Simulation summary

Crystal; Space group; Method; Remark; Result
orthorhombic SrAuSn3; Cmmm; DFT-r2SCAN; -; "absorptive part of the interband relative permittivity at 3 eV 12; absorptive part of the interband relative permittivity at 5 eV 4.6"
monoclinic Zr4PS5; C2/m; DFT-r2SCAN; -; E_f -1.76 eV atom⁻¹
tetragonal PbBiO2I (lead bismuth oxyiodide); I4mm; DFT-r2SCAN; -; "mh* (ab plane) 1.1 m₀; effective mass of holes in the c direction 2.4 m₀"
rhombohedral LiTlCa2Cl6; R3; r²SCAN+rVV10; -; "conduction-band density-of-states effective mass 1.1 m₀; effective conduction band density of states (300 K) 2.8e+19 per cm³; gap to the next-higher conduction band 1.16 eV; effective mass of a hole (m*h) 4.0 m₀; m*_DOS,h 6.9 m₀; VB effective density of states at 300 K 4.6e+20 per cm³"
rhombohedral Li2BaV2O7; R32; r²SCAN shifted to the HSE06 gap; -; "ordinary-ray index of refraction at a wavelength of 589 nm 1.80; refractive index at 589 nm for light polarized along c 1.77"
monoclinic CaMgAu4; C2/m; DFT-r2SCAN; -; "spectral extent of optical hyperbolicity 0.00 eV; average interband ε₂ between 800 and 2500 nm 25"
tetragonal MnFe2Rh9; P4/mmm; DFT-r2SCAN; -; "Mn atomic magnetic moment μ(Mn) -3.74 μB; Fe atomic magnetic moment μ(Fe) 3.36 μB"
tetragonal AcHg2F8; I422; DFT-r2SCAN; -; "spontaneous magnetization 0.061 T; spin polarization ratio at the Fermi level -100 %"
orthorhombic ScGaAl6; Cmmm; DFT-r2SCAN; -; "unscreened plasma frequency 6.91 eV; root-mean-square Fermi velocity 9.43 ×10⁵ m/s; ρλ 10.6 ×10⁻¹⁶ Ω m²; ħω_p,min 6.39 eV; max. plasma freq. 7.68 eV; product of resistivity and electron mean free path along the most favourable axis 9.22 ×10⁻¹⁶ Ω m²"
tetragonal Ag4Sb; I4/m; DFT-r2SCAN; -; "L* value 85; CIE 1976 a* coordinate -3; b* (CIELAB color) 3; C*ab 4"
tetragonal Ti2PdPt2; P4/mbm; DFT-r2SCAN; -; "reflection dip wavelength λ_dip 460 nm; dip reflectance 48 %"
YIrP; P63/mmc; DFT-r2SCAN; -; ρλ along the worst axis 26.5 ×10⁻¹⁶ Ω m²
cubic W3Pt2N; P4_132; DFT-r2SCAN; -; "L* value 81; CIE 1976 a* coordinate 1; b* (CIELAB color) 1; C*ab 2"
monoclinic Sr2BiCrO6; C2/m; r²SCAN+U shifted to the HSE06 gap; -; "calculated E_onset − Eg 0.35 eV; lowest photon energy with direct absorption coefficient α_dir ≥ 10 μm⁻¹ 2.76 eV; direct-transition absorption coefficient α(589 nm) 0.063 per μm; maximum theoretical PV efficiency for a 0.5-micrometer-thick absorber (direct absorption only) 14.2 %"
rhombohedral La2ON; R-3m; DFT-r2SCAN; -; ρλ along the worst axis 15.8 ×10⁻¹⁶ Ω m²
Na3ErCl6; P21/c; r²SCAN+rVV10; 4f levels left out; "ΔE_hull 0.0 meV atom⁻¹; density ρ 3.11 g/cm³"
hexagonal Ni2Pt3Ga3; P6_3/mcm; DFT-r2SCAN; -; "Vzz(Ni) -4.73 ×10²¹ V/m²; ηQ(Ni) 0.00; Ni quadrupolar coupling magnitude 18.5 MHz; highest ν_NQR(Ni) 9.27 MHz; Vzz(Ga) 6.91 ×10²¹ V/m²; ηQ(Ga) 0.10"
trigonal NaLuP2Se6; P-31c; r²SCAN+rVV10 shifted to the HSE06 gap; -; "ordinary-ray index of refraction at a wavelength of 589 nm 2.78; refractive index at 589 nm for light polarized along c 2.48"
cubic Y6Pd13Al4; Im-3m; DFT-r2SCAN; -; E_f -0.95 eV atom⁻¹
AgTcH2F8; P-1; r²SCAN+rVV10; -; "Curie point 8.3 K; TMF 14 K; TCW 14 K; bandwidth of the spin-wave dispersion 7.8 meV; stiffness constant D in the magnon dispersion E = Dq² 12 meV Å²; micromagnetic exchange constant 0.06 pJ/m"
orthorhombic Ba3Mg2Sn9; Immm; DFT-r2SCAN; -; E_f -0.40 eV atom⁻¹
orthorhombic LaYAg; Cmcm; DFT-r2SCAN; -; "bare Drude plasma energy 3.22 eV; unscreened plasma energy (minimum over polarisation directions) 2.44 eV; lowest-energy plasmon 6.02 eV; Q_LSP (−ε′/ε″) at 633 nm 0.32; solar energy absorption of an opaque layer 40 %; luminous transmittance T_lum for a 10 nm thin film 28 %"
tetragonal Y5Ni2Pt; I4/mcm; DFT-r2SCAN; -; "spontaneous magnetization 0.067 T; spin polarization ratio at the Fermi level 19 %"
monoclinic Mg2Ni2Ga3; C2/m; DFT-r2SCAN; -; "Ni quadrupolar coupling magnitude 12.8 MHz; highest ν_NQR(Ni) 6.49 MHz"